First-principles data

AsBa2Br2SbSr2 (P2/m, no. 10) / vdW-DF-cx (remark: doubtful: it includes the strain energy of another functional's geometry) / enthalpy of mixing ΔH_mix from the P2/m end members Sr4AsSbBr2 and Ba4AsSbBr2: 17.85 meV atom⁻¹
BaSr3AsSbBr2 (Pm) / hybrid DFT (HSE06) / enthalpy of mixing ΔH_mix from the P2/m end members Sr4AsSbBr2 and Ba4AsSbBr2: 0.093 meV atom⁻¹